DFT results

r2SCAN predicts that Li2F [P-3m1] has a DOS within ~0.2 eV of E_F of 0.122 states/eV per atom.

HSE06@PBE gives Ge5SiN8 [R-3m] (+1% biaxial strain in the (0001) plane) a calculated direct band gap of 3.364 eV.

GFN1-xTB (tight binding) gives ordered AlP0.5As0.25Sb0.25 [Cm] (-3% uniaxial strain along [010]) a cell volume per atom of 21.9 A^3/atom.

LDA gives SrCuOS [Pm] a DOS within ~0.2 eV of E_F of 0.365 states/eV per atom.

PBE gives La4MgOS6 [P63mc] (+3% uniaxial strain along [0001]) a calculated VBM–CBM gap of 2.68 eV.

PBE gives TmCr5In [P63/mmc] a ΔH_f of 0.25 eV/atom.

PET-OMat-S (machine-learned potential) gives Li2AgIn [F-43m] (remark: without LO-TO splitting) an ω_max(Γ) of 330 cm-1.

PET-MAD-S 1.6 (machine-learned potential) predicts that GeHf5N8 [R-3m] has a cell volume per atom of 12.6 A^3/atom.